Calculated properties

the Ge–H bond of GeH(SiH3)2–H, a SiGe cluster model, cleaved by OH⁻ with N(CH3)4⁺ in water (3 extra explicit H2O, [preassociated etchant] = 1 M, direct route, no adduct) was studied in r2SCAN-D4/SMD//B3LYP-D4 (remark: this method missed its lab check; the change with temperature is unreliable; rough, as its top isn't a saddle; ωB97M-V's barriers for Ge and SiGe are far above those from measured etch rates), where its log10 of the Eyring rate per bond in s⁻¹ (80 °C, 1 mol/L of preassociated etchant) equals -8.1.
Within r2SCAN-D4//ωB97X-D3(BJ), gaseous Ni(OH)(hfac) (name: (hexafluoroacetylacetonato)(hydroxo)nickel) (remark: not checked against measurements; an electronic state is unsure; this method's vertical and adiabatic electronic energies are in an impossible order, so at least one is poor) is found to have a vertical ionization energy of 9.28 eV.
Within HSE06-D3(BJ) on r2SCAN+rVV10 geometries, a single Se atom on free-standing monolayer 1H-MoS2 with O substituting one S in the top layer (remark: r2SCAN+rVV10 missed the one such barrier measured; bonds of the sheet break open; new bonds form within the sheet; the atom probably desorbs more easily than it passes; partly strain, at r2SCAN+rVV10's lattice constant) is found to have a barrier to pass through the sheet from where it lands (from above) of 6.45 eV and a barrier to pass through the sheet from where it lands (from below) of 6.44 eV.
the Cl-transfer step from adsorbed Al(CH3)3Cl to the Ni(111) surface, Al(CH3)3Cl* → Al(CH3)3* + Cl* was studied in rev-vdW-DF2 (remark: this method puts whole depositions too far uphill; a bond is so stretched that an adsorbate may be little more than its pieces), where its reaction energy (each species adsorbed separately) equals -0.09 eV.
the reaction Ir(CH2CHCH2)(CO)3* → Ir(CO)3* + CH2CHCH2* on Ir(111) precovered with 5.6 CO per nm² (1.61 nm² cell) was studied in harmonic transition-state theory on r2SCAN+rVV10//rev-vdW-DF2 (remark: the same calculation in rev-vdW-DF2 missed its lab check on clean surfaces' barriers; the barrier may be far too high, as the path may not begin at the reactant's lowest pose; may be too fast, as any rise to the separated fragments isn't counted), where its log10 of the reaction probability per collision from the gas (300 °C, if the layer doesn't block it) equals 0.0.
Within optB88-vdW//rev-vdW-DF2, the reaction CoCp2(g) + 10 H2O2(g) → Co(s) + 10 CO2(g) + 15 H2(g) (remark: this method missed its lab check, putting depositions too far uphill) is found to have an electronic reaction energy of -27.58 eV, a reaction free energy with each gas at 1 bar (200 °C) of -38.00 eV, a reaction free energy with each gas at 1 bar (300 °C) of -39.59 eV and a reaction free energy with each gas at 1 bar (400 °C) of -41.21 eV.
A C atom (in C5HF6O2; bonded to H and 2 C) of reacted hexafluoroacetylacetone (enol) (split into C5HF6O2 (on Zn) and H (on O)) on fluorinated wurtzite ZnO(10-10), with 11.9 F per nm² (coverage 0.75 per nm²) was studied in PBEsol ΔSCF on r2SCAN+rVV10 geometries (remark: not checked against measurements; the surface is metastable, as it has a lower form; other products may be lower), where its core-level C 1s binding-energy shift (relative to C bonded to H and 2 C in gaseous Hhfac) equals -0.84 eV.
the reaction Co(iPr-amd)2(g) + SiH3CH3(g) → CoSi(s) + 4 CH3CCH(g) + 2 CH3CN(g) + 1/2 C2H4(g) + 8 H2(g) + N2(g) (iPr-amd: N,N'-diisopropylacetamidinate) was studied in ωB97M-V with measured sublimation enthalpies and rev-vdW-DF2's formation energy of the solid (remark: this method missed its lab check), where its reaction enthalpy at 298 K equals 10.63 eV.
Mo diffusing by the vacancy mechanism in hexagonal palladium silicide (P-62m) (substitutional on the Pd site, paired with a Pd vacancy, chemical potentials limited by the elemental phases or spontaneous vacancy formation, competing compounds neglected) was studied in PBEsol on r2SCAN geometries (remark: the same calculation in r2SCAN missed its lab check; diffusion in real samples may be far faster), where its activation energy of diffusion with equilibrium vacancies (Pd-rich) equals 3.11 eV and its activation energy of diffusion with equilibrium vacancies (Si-rich) equals 1.96 eV.
The reaction O-Mg(C5H5)* + H2O2 → O-Mg(OOH)* + CpH (co-reactant's ligand exchange; following O-H* + MgCp2 → O-Mg(C5H5)* + CpH; the grafted Mg is bonded to one O and one OH of the surface) on α-cristobalite SiO2(101) surface with 4.9 single silanol groups/nm² (computational cell spanning 1.63 nm^2) was studied in HSE06-D3(BJ)//r2SCAN+rVV10, where its lowest unoccupied level of the slab (after the step, with any gaseous product gone, relative to vacuum) equals -1.66 eV.
A Cl atom (bonded to W, and to 2 Cu of the surface; one of 2 alike) of intact adsorbed WCl5 on pristine Cu(111) (adsorbed at an areal density of 1.14/nm²) was studied in r2SCAN on r2SCAN+rVV10 geometries (remark: may be in another magnetic state), where its Bader charge of Cl (ground state) equals -0.55 e, its Bader charge of Cl (with the core hole, counting its charge) equals -0.03 e and its adsorbate's gain of Bader electrons with the core hole (which overstates the charge transfer) equals 0.76.
Within r2SCAN + T-matrix and Boltzmann transport, Co on B's site in BN (F-43m) (neutral, 2 unpaired electrons, 1e20 defects/cm³) (remark: this method missed its lab check; leaves out scattering by the defect's spin or reorientation; rough, as its electronic state depends on the k-points; the force constants are rough) is found to have a mean phonon-defect scattering rate from the mass change alone (3 THz) of 0.40 ns⁻¹, a mean phonon-defect scattering rate from the mass change alone (4 THz) of 1.5 ns⁻¹, a mean phonon-defect scattering rate from the mass change alone (6 THz) of 15 ns⁻¹, a mean phonon-defect scattering rate from the mass change alone (8 THz) of 160 ns⁻¹, a mean phonon-defect scattering rate from the mass change alone (12 THz) of 140 ns⁻¹ and a mean phonon-defect scattering rate from the mass change alone (16 THz) of 68 ns⁻¹.
Within PBEsol on rescaled r2SCAN geometries (VASP), Mn on Ga's site at the coherent twin boundary on (111) in GaP (F-43m) (a rotation twin, charge -1, relative to its site in the bulk on the polar fault's lower-energy side) (remark: not checked against measurements; uncertain by about 0.005 eV from the potential step across the fault) is found to have a site energy (1.2 Å from the fault's middle towards the anion face, in hexagonal stacking) of -0.013 eV and a site energy (2.0 Å from the fault's middle towards the cation face, in cubic stacking) of 0.011 eV.
an additional tungsten atom in the amorphous Al3O3N matrix (charge state q = +2, lowest-energy site per supercell, averaged over supercells) was studied in r²SCAN (remark: a learned potential made the glass), where its Bader charge of W equals 1.08 e and its net spin moment equals 2 μB.
Within PBEsol, the band of the symmetric C-H stretch of CH3 bonded to Si (3 modes per cell) at the reacting site after the step SiMe3(NMe2) → SiMe3* + NMe2* on bare Si(100), with buckled dimers (p(2×2)) (1.2 nm² cell) (remark: not checked against measurements; the product may have lower forms) is found to have an infrared intensity (per cell, field normal to the surface) of 3.0 km/mol.
Within r²SCAN, the vacancy-Hf pair (VLa–HfLa) in hexagonal lanthana (P-3m1) (charge -2, on the O site with 4 La at 2.37 to 2.45 Å, atom: Hf with 6 O at 2.05 to 2.26 Å, part of the defect) is found to have a Bader charge of Hf (ground state) of 2.57 e.
Within PBEsol on HSE06 geometries, C on Al's site next to Zr on Al's site in alpha-Al2O3 (R-3c) (charge -1, spin 1/2, about C1 symmetry, nucleus: O with 1 C at 1.28 Å and 3 Al at 1.90 to 2.23 Å, 1.28 Å from the atom with the most spin) (remark: this charge is never the stable one; the sign means little, as η is near 1) is found to have a quadrupole coupling eQVzz/h of ¹⁷O of -3.77 MHz.
Within rev-vdW-DF2, Sc in place of one Ir atom 4.4 Å below the Al/Ir-terminated IrAl(110) surface is found to have a height of Sc above the clean surface's top atoms of -4.29 Å, a displacement of Sc from the lattice site of 0.13 Å, a distance from Sc to the nearest Al of 2.73 Å, a distance from Sc to the nearest Ir of 2.84 Å, a Bader charge of Sc of 1.31 e and a largest displacement of a host atom of 0.22 Å.
Within rev-vdW-DF2, a 2-atom Au cluster on monolayer 1T-PtSe2 (unreacted with the surface) (remark: the same calculation in r2SCAN+rVV10 missed its lab check) is found to have an energy of the heaped or upright form less the flat-lying form of -0.04 eV.
Within r²SCAN, substitutional Cu on the Y site (CuY) in YAG (YAG) (remark: this charge state isn't settled) is found to have a Bader charge of the Cu atom (defect charge +3) of 1.32 e, a Bader charge of the Cu atom (defect charge +1) of 1.30 e, a Bader charge of the Cu atom (defect charge 0) of 1.29 e, a Bader charge of the Cu atom (defect charge -1) of 1.17 e and a Bader charge of the Cu atom (defect charge -2) of 0.71 e.
Within r2SCAN+rVV10, Pd_5/TaC(100) (clean surface) (lowest in energy among the flat-lying isomers) is found to have a shortest Pd-Pd distance within the cluster of 2.74 Å, a shortest distance to a surface C atom of 2.00 Å, a net Bader charge on the cluster of -1.31 e, a net Hirshfeld spin moment on the cluster of 0.0 μB and an adhesion energy against the free cluster frozen in this shape (positive if bound) of 14.05 eV.
Within DD-PBE0 on HSE06 geometries, the Mg-Ge pair (MgGa–GeGa) in beta-gallium(III) oxide (charge +1, spin 1/2, on the Ga site with 4 O at a mean 1.84 Å and the Ga site with 6 O at a mean 2.00 Å, about C1 symmetry, nucleus: Mg with 6 O at 1.99 to 2.11 Å, part of the defect, 2.1 Å from the atom with the most spin) (remark: the isotropic part lacks core polarization) is found to have an isotropic ²⁵Mg hyperfine coupling a of 1.46 MHz and an axial ²⁵Mg hyperfine coupling b (A∥ = a + 2b) of -0.21 MHz.
Within PBEsol ΔSCF on r2SCAN geometries, the S-Al pair (SC–AlC) in cubic carbon (Fd-3m) (charge +1, atom: S with 3 C at 1.70 Å and 1 Al at 2.06 Å, part of the defect) (remark: such values missed their lab check, which had only other elements; one k-point can split like atoms by about 0.3 eV) is found to have a core-level S 2p binding-energy shift (relative to S on C's site at charge +2) of -2.84 eV.
wurtzite GaN co-doped with Ca (12.5% of cation sites) and Ge (12.5% of cation sites) (stress-free, Ga36Ca6Ge6N48 SQS supercell, one configuration) was studied in LDA (remark: not checked against measurements), where its lattice constant a equals 3.220 Å and its lattice constant c equals 5.202 Å.